DFT results

crystal	symmetry	system	functional	remark	result
monoclinic HfO2	P21/c	W on Hf's site next to a vacancy of O, charge -2, spin 1, on the O site with 3 Hf at a mean 2.08 Å, about C1 symmetry, nucleus: O with 3 Hf at 2.05 to 2.12 Å, 3.31 Å from the atom with the most spin	r2SCAN on HSE06 geometries	the ground state is unsure; in a test radical the isotropic part was over 25% off the all-electron value	isotropic ¹⁷O hyperfine constant A_iso -5.07 MHz; electron–nuclear dipolar coupling constant T for ¹⁷O (A∥ = A_iso + 2T) -1.58 MHz
corundum (Al2O3)	-	zirconium dopant on an aluminum site adjacent to a zinc dopant on an aluminum site (Zr_Al–Zn_Al), charge +1, spin 1/2, about C1 symmetry, nucleus: O with 3 Al at 1.86 to 1.94 Å and 1 Zn at 2.20 Å, 2.7 Å from the atom with the most spin	DD-PBE0 on HSE06 geometries	-	isotropic ¹⁷O hyperfine constant A_iso -4.69 MHz; electron–nuclear dipolar coupling constant T for ¹⁷O (A∥ = A_iso + 2T) -4.37 MHz; nuclear quadrupole coupling constant of ¹⁷O 2.60 MHz; spin-up minus spin-down electron count in the atom's Voronoi cell 0.022 electrons